Formula, Case, Functional, Remark, Result
rutile GeO2 (P42/mnm) doped with Zr on 6.25% of the Ge sites (2.2×10²¹ cm⁻³), "regularly spaced neutral dopants, constrained to the pristine r2SCAN cell, no SO coupling", TASK on r2SCAN geometries, not checked against measurements, calculated bandgap of the undoped material 3.378 eV; calculated occupied–unoccupied gap of the doped cell on the sampled k-grid 3.718 eV
"C-substituted cubic BN (F-43m) ([C] = 1.3×10²¹ cm⁻³, 1.56% of N sites)", "regular array of uncharged dopant atoms, r2SCAN-optimized cell of the undoped host, site point group 3m, spin-orbit effects omitted", HSE06 on r2SCAN geometries, not checked against measurements, calculated bandgap of the undoped material 5.786 eV